Calculated properties

1. Mo atom dissolved interstitially in amorphous Ga2O3, Fermi level at mid-gap: HSE06 on r2SCAN geometries (remark: not checked against measurements; a learned potential made the glass; a higher charge may be more stable) most stable charge state 4 e
2. an extra Al atom in amorphous SrTiO3, Fermi level at mid-gap: PBEsol on r2SCAN geometries (remark: not checked against measurements; a learned potential made the glass) most stable charge state 3 e
3. Co interstitial in amorphous SiOCN with an H content of 11%, Fermi level at mid-gap: r2SCAN+rVV10 on r2SCAN geometries (remark: not checked against measurements; the glass is a bond-switching model) most stable charge state 0.00 e
4. germanium (space group Fd-3m, #227), substitutional As on the Ge site at the 30° Shockley partial dislocation, Burgers vector 1/6⟨112⟩, line along ⟨110⟩, glide plane (111), core structure: glide set, with its core atoms paired along the line, one defect per 16.1 Å of line: HSE06 on r2SCAN geometries (remark: not checked against measurements; an electronic state is unsure) most stable charge state (at the core, Fermi level at mid-gap) 1 e, most stable charge state (in the bulk, Fermi level at mid-gap) 1 e
5. an extra In atom in amorphous SiO2, Fermi level at mid-gap: r2SCAN+rVV10 on r2SCAN geometries (remark: not checked against measurements; a learned potential made the glass) most stable charge state 1 e
6. sodium interstitial in methylated silica glass (SiCOH) with two methyls per three silicon atoms, Fermi level at mid-gap: DFT-r2SCAN (remark: not checked against measurements; the glass is a bond-switching model) most stable charge state 1 e
7. an extra Li atom in hydrogenated amorphous silicon carbonitride (SiCN:H) with 39% H, Fermi level at mid-gap: PBEsol on r2SCAN geometries (remark: not checked against measurements; the glass is a bond-switching model) most stable charge state 1 e
8. Ru atom dissolved interstitially in amorphous TiO2, Fermi level at mid-gap: HSE06 on r2SCAN geometries (remark: not checked against measurements; a learned potential made the glass) most stable charge state 3 e
9. extra bismuth atom in organosilicate glass (SiCOH) in which every Si bears one methyl group, Fermi level at mid-gap: PBEsol on r2SCAN geometries (remark: not checked against measurements; the glass is a bond-switching model) most stable charge state 0.00 e
10. SiC (space group P63mc), Al on Si's site at the C core of the basal 30° Shockley partial, 4H polytype, Burgers vector 1/3⟨1-100⟩, line along ⟨11-20⟩, glide plane (0001), core structure: glide set, with its core atoms paired along the line, one defect per 12.3 Å of line: HSE06 on r2SCAN geometries (remark: not checked against measurements) most stable charge state (at the core, Fermi level at mid-gap) -1 e, most stable charge state (in the bulk, Fermi level at mid-gap) -1 e, transition level above the bulk valence band (0/-1, at the core) 0.60 eV
11. Zn atom dissolved interstitially in amorphous TiO2, Fermi level at mid-gap: DFT-r2SCAN (remark: not checked against measurements; a learned potential made the glass) most stable charge state 2 e
12. K atom dissolved interstitially in amorphous ZrO2, Fermi level at mid-gap: PBEsol on r2SCAN geometries (remark: not checked against measurements; a learned potential made the glass) most stable charge state 1 e
13. interstitial Ru in 42% H a-SiC:H, Fermi level at mid-gap: DD-PBE0 on r2SCAN geometries (remark: not checked against measurements; the glass is a bond-switching model) most stable charge state 0.00 e
14. added ruthenium atom in amorphous silicon oxycarbide with 9% C and no H, Fermi level at mid-gap: DFT-r2SCAN (remark: not checked against measurements; the glass is a bond-switching model) most stable charge state 0.00 e
15. interstitial Mg in 42% H a-SiC:H, Fermi level at mid-gap: HSE06 on r2SCAN geometries (remark: not checked against measurements; the glass is a bond-switching model; no lower charge was tried) most stable charge state 0.00 e
16. Al atom dissolved interstitially in amorphous Si2N2O, Fermi level at mid-gap: DD-PBE0 on r2SCAN geometries (remark: not checked against measurements; a learned potential made the glass; the guest binds to a flaw of the glass in some cells) most stable charge state 1 e
17. silicon (space group Fd-3m, #227), Fe on an interstitial site at the Frank sessile partial dislocation of interstitial type, Burgers vector 1/3⟨111⟩, line along ⟨110⟩, fault plane (111), core structure: 5/7 ring, with every atom fourfold, one defect per 15.4 Å of line: HSE06 on r2SCAN geometries (remark: not checked against measurements) most stable charge state (at the core, Fermi level at mid-gap) 1 e, most stable charge state (in the bulk, Fermi level at mid-gap) 1 e, transition level above the bulk valence band (+1/0, in the bulk) 0.75 eV
18. single Al interstitial in amorphous SiOₓ, x = 1.75, Fermi level at mid-gap: HSE06 on r2SCAN geometries (remark: not checked against measurements; the glass is a bond-switching model) most stable charge state 1 e
19. extra In atom in borosilicate glass with four B to 15 Si, Fermi level at mid-gap: r2SCAN+rVV10 on r2SCAN geometries (remark: not checked against measurements; the glass is a bond-switching model) most stable charge state 1 e
20. added gallium atom in sp²-hybridized amorphous BN, Fermi level at mid-gap: r2SCAN+rVV10 on r2SCAN geometries (remark: not checked against measurements; the glass is a bond-switching model) most stable charge state 1 e
21. added aluminum atom in amorphous silicon oxycarbide with 9% C and no H, Fermi level at mid-gap: HSE06 on r2SCAN geometries (remark: not checked against measurements; the glass is a bond-switching model) most stable charge state 1 e
22. Na atom dissolved interstitially in amorphous TiO2, Fermi level at mid-gap: HSE06 on r2SCAN geometries (remark: not checked against measurements; a learned potential made the glass) most stable charge state 1 e
23. an extra K atom in amorphous Si2N2O, Fermi level at mid-gap: DFT-r2SCAN (remark: not checked against measurements; a learned potential made the glass; the guest binds to a flaw of the glass in some cells) most stable charge state 1 e
24. Na atom dissolved interstitially in amorphous Al2O3, Fermi level at mid-gap: DD-PBE0 on r2SCAN geometries (remark: not checked against measurements; a learned potential made the glass) most stable charge state 1 e